Simulation summary

Task: estimate the r²SCAN result for tetragonal CrLiSb₄O₈ in P4̄b2.
Answer: formation energy -1.70 eV atom⁻¹

Q: What does HSE06 give for tetragonal BeCP₂ in I4̄2d?
A: The formation energy is 0.01 eV atom⁻¹.

Task: estimate the r2SCAN+U result for monoclinic Pt₃ZnCu₄O₈ in C2/m.
Answer: formation energy -0.83 eV atom⁻¹

Q: What does r²SCAN give for rhombohedral Rb₂Mo₃O₁₂Se in R3m?
A: The formation energy is -1.84 eV atom⁻¹.

Task: estimate the r²SCAN result for Ti7MoN8 in R3m (no spin).
Answer: formation energy -1.75 eV atom⁻¹

Q: What does r²SCAN give for orthorhombic Ga₃Zn₂N₄ in Amm2?
A: The formation energy is -0.35 eV atom⁻¹.

Task: estimate the r²SCAN result for rhombohedral Mo₂NbHf₂ScC₆ in R3̄m.
Answer: formation energy -0.66 eV atom⁻¹

Task: estimate the r²SCAN result for tetragonal Cu₂Pd₂Li in I4/mmm.
Answer: formation energy -0.21 eV atom⁻¹

Q: What does r²SCAN give for Dy2Ni9Ga8 in R-3m?
A: The formation energy is -0.53 eV atom⁻¹.

Q: What does r2SCAN+rVV10 give for tetragonal TiAlN₂ in P4/nmm?
A: The formation energy is -1.71 eV atom⁻¹.

Q: What does r2SCANh give for tetragonal Sn₅CdRh₄NbSc₄Li₅ in I4̄?
A: The formation energy is -0.76 eV atom⁻¹.

Task: estimate the r²SCAN result for cubic Laves phase Co₂Pu.
Answer: formation energy -0.04 eV atom⁻¹

Task: estimate the r²SCAN result for stannite-type HgCu₂GeS₄.
Answer: formation energy -0.38 eV atom⁻¹

Task: estimate the r²SCAN result for tetragonal GaBe₂NiFe₂ in P4/mmm.
Answer: formation energy -0.21 eV atom⁻¹

Task: estimate the r²SCAN result for cubic CdCuNb₆ in Pm3̄.
Answer: formation energy 0.13 eV atom⁻¹

Task: estimate the r²SCAN result for hexagonal boron nitride (BN) in P6₃/mmc.
Answer: formation energy -1.38 eV atom⁻¹
Measurements on BN (P63/mmc) find a formation enthalpy of -60.2 kcal/mol (hexagonal, 298 K, fluorine combustion calorimetry).

Q: What does r²SCAN give for orthorhombic AgBaP₃ in P2₁2₁2₁?
A: The formation energy is -0.59 eV atom⁻¹.

Q: What does r²SCAN give for CuAu-type GaInP₂?
A: The formation energy is -0.42 eV atom⁻¹.

Task: estimate the r²SCAN result for tetragonal GaAgGeSiP₄ in I4̄.
Answer: formation energy -0.20 eV atom⁻¹

Task: estimate the r2SCAN+rVV10 result for rhombohedral TaLiO₂ in R3̄m.
Answer: formation energy -2.37 eV atom⁻¹

Task: estimate the r²SCAN result for orthorhombic Ta₂Ba₂O₇ in Cmcm.
Answer: formation energy -3.29 eV atom⁻¹

Q: What does r²SCAN give for rhombohedral BiPbRh₃S₂ in R3̄m?
A: The formation energy is -0.42 eV atom⁻¹.

Q: What does r2SCAN+rVV10 give for monoclinic BiSbSeS₃ in C2/m?
A: The formation energy is -0.29 eV atom⁻¹.

Task: estimate the r2SCAN+rVV10 result for rhombohedral SnBi₃Ba₃KO₁₂ in R3̄m.
Answer: formation energy -2.01 eV atom⁻¹

Task: estimate the r2SCAN+rVV10 result for RbPrSe4 in P4/nbm.
Answer: formation energy -1.38 eV atom⁻¹

Q: What does r²SCAN give for monoclinic MgSb₄O₁₁ in C2?
A: The formation energy is -1.69 eV atom⁻¹.

Q: What does r2SCAN+rVV10 give for tetragonal Be₅GeAs₂Se₄ in P4̄m2?
A: The formation energy is -0.69 eV atom⁻¹.

Task: estimate the r2SCAN+U result for monoclinic NiRbO₂ in C2/m.
Answer: formation energy -1.23 eV atom⁻¹

Task: estimate the HSE06 result for hexagonal Ga₃ScO₃N₂ in P6₃/mmc.
Answer: formation energy -1.78 eV atom⁻¹

Q: What does r²SCAN give for alarsite (aluminum orthoarsenate)?
A: The formation energy is -2.17 eV atom⁻¹.
Experimentally, it has a formation enthalpy of -1431.1 kJ/mol, or -2.4721 eV/atom (298.15 K).

Task: estimate the r²SCAN result for rhombohedral CsTaB₂O₆ in R3̄m.
Answer: formation energy -2.77 eV atom⁻¹

Task: estimate the r²SCAN result for orthorhombic SrSnO3 in Pnma.
Answer: formation energy -2.48 eV atom⁻¹